Computed values

crystal; space group; system; theory; remark; result
Al7GaN8; #8; Er substitutional on Al, an ordered alloy, on the 2a site with 4 N neighbours at a mean 1.90 Å; r²SCAN with HSE06 band edges + a polaron self-interaction correction; "the host's gap may be too narrow; 4f levels left out"; "trap level E_t − E_v (+1/0) 0.42 eV; donor ionization energy (+1/0) 4.81 eV"
galena (lead monosulfide); #225; Cu substitutional on Pb; DD-RSH-CAM + a hydrogenic model with r²SCAN's band mass; "spin-orbit coupling matters here, and is left out; less sure for a partly filled d or f shell; this method missed its lab check"; "acceptor ionization energy (0/−1) 0.00 eV; trap depth E_c − E_t (0/−1) 0.59 eV"
Pd adatom defect in free-standing monolayer GaS; -; -; r²SCAN+rVV10; "the same atoms are lower as another defect; such values missed their lab check"; "acceptor ionization energy (0/−1) 2.46 eV; trap depth E_c − E_t (0/−1) 0.35 eV; position of the 0/-1 defect transition level relative to E_vac -4.04 eV"
hafnium zirconate; #7; zirconium–oxygen divacancy (V_Zr–V_O), on the O site with 2 Hf + 1 Zr neighbours at a mean 2.11 Å, net spin 0 μB at charge +2 and 1 μB at charge +1, in a metastable form at charge +2; r2SCAN; "a lower electronic state was found; one charge would lose its carrier to a band; the host itself traps this carrier about as well; this method missed its lab check"; "trap level E_t − E_v (+2/+1) -0.49 eV; trap depth E_c − E_t (+2/+1) 4.95 eV"
ceria (CeO2); Fm-3m; Er on Ce's site; r²SCAN with HSE06 band edges; "r2SCAN misplaces the host's 4f levels; the host's gap may be too narrow; the carriers probably lie mostly on the host's atoms; this method missed its lab check"; "trap level E_t − E_v (+2/+1) 0.87 eV; trap depth E_c − E_t (+2/+1) 2.76 eV; trap level E_t − E_v (+1/−1) 0.94 eV; trap depth E_c − E_t (+1/−1) 2.69 eV"
alpha-aluminum(III) oxide; -; In substitutional on Al, net spin 1 μB at charge -1 and 0 μB at charge -2; HISS; "one charge is never the lowest (negative U); this method missed its lab check"; "trap level E_t − E_v (−1/−2) 8.21 eV; trap depth E_c − E_t (−1/−2) 1.23 eV"
4H-carborundum; -; interstitial H paired with a vanadium substitutional on Si, in its lowest form at each charge; r2SCAN; not checked against measurements; "trap level E_t − E_v (+1/0) 1.06 eV; pressure derivative of the (+1/0) level position above the valence-band maximum 4 meV/GPa; d(E_C − E_T)/dp, +1/0 level -1 meV/GPa"
bixbyite scandium sesquioxide; -; interstitial Pt; G0W0@r²SCAN + r²SCAN relaxation energies; "a lower state may be missing; spin-orbit coupling matters here, and is left out; less sure for a partly filled d or f shell; the host's gap may be too narrow; not converged with the cell's size; not checked against measurements"; trap level E_t − E_v (+2/0) 2.80 eV
anatase titanium(IV) oxide; #141; Fe substitutional on Ti, net spin 4 μB at charge 0 and 5 μB at charge -1; DD-r²SCAN; -; "acceptor ionization energy (0/−1) 1.22 eV; trap depth E_c − E_t (0/−1) 2.75 eV"
Bi3SbTe6; #166; Ge substitutional on Te, an ordered alloy, on the 6c site with 3 Bi neighbours at a mean 3.07 Å; r²SCAN+rVV10 with HSE06 band edges; "a charge may not be stable; spin-orbit coupling matters here, and is left out; this method missed its lab check"; "trap level E_t − E_v (+4/−2) 0.16 eV; trap depth E_c − E_t (+4/−2) 0.54 eV"
cobalt interstitial in amorphous GeO2; -; mean over cells' lowest sites; r²SCAN+rVV10 on r²SCAN geometries; "not checked against measurements; a learned potential made the glass; inside a band"; trap level E_t − E_v (+3/+2) -0.35 eV
rhombohedral yttrium oxide fluoride; #166; Rh substitutional on Y; r²SCAN with HSE06 band edges; "less sure for a partly filled d or f shell; the carriers may be the host's own; a charge may not be stable; the host's gap may be too narrow"; "trap level E_t − E_v (+3/+2) 0.36 eV; trap depth E_c − E_t (+3/+2) 6.28 eV; trap level E_t − E_v (−2/−3) 5.73 eV; trap depth E_c − E_t (−2/−3) 0.91 eV"